Calculated properties

Ba2PBr (R-3m)
functional: r2SCAN+rVV10
bulk modulus: 31 GPa